* CH* on Si-terminated tetragonal WSi2(112) precovered with 14.5 Si*/nm², 1.24 nm² cell: r²SCAN+rVV10//rev-vdW-DF2 (remark: the same calculation in rev-vdW-DF2 missed its lab check on clean surfaces; the surface itself rearranges; the search may have missed a lower arrangement of the layer) shift in adsorption energy vs. the clean surface (positive if weaker) -0.43 eV